| Compound | Symmetry | System | Method | Remark | Dislocation binding energy of the defect with charge 0, positive if attractive [eV] |
|---|---|---|---|---|---|
| cubic silicon | Fd-3m, no. 227 | Ni on an interstitial site at the 90° Lomer dislocation, Burgers vector 1/2⟨110⟩, line along ⟨110⟩, glide plane (001), core structure: 5/7 ring, one defect per 15.4 Å of line | dielectric-dependent r2SCAN hybrid on r2SCAN geometries | the same calculation in r2SCAN missed its lab check; the crystal between the cell's cores is strongly sheared | 0.42 |